Calculated properties

Calculations on Sr2Zr2O3S3 (Pmmm) with PBE yield a formation energy of -2.3 eV/atom.
With PBEsol, we obtain for TiSn3O8 (Pmmm) a formation energy of -1.8 eV/atom.
Calculations on PdIn4 (Ccce) with MS2 (remark: doubtful: it includes the strain energy of another functional's geometry) yield a formation energy of -0.2 eV/atom.
Calculations on RbLiTa2O6 (R3m) with PBE (remark: doubtful: it includes the strain energy of another functional's geometry) yield a formation energy of -2.6 eV/atom.
Calculations on YScIn2N4 (Pmmm) with PET-MAD-S 1.6 (machine-learned potential) yield a formation energy of -1.0 eV/atom.
With PBE, we obtain for Mg6InSn (P4/mmm) a formation energy of -0.1 eV/atom.
Calculations on Rb2InFeF6 (Fm-3m) with PBE+U yield a formation energy of -2.7 eV/atom.
Calculations on HfZrGeSiO8 (I-4) with SevenNet-0+D3(BJ) (machine-learned potential) yield a formation energy of -2.9 eV/atom.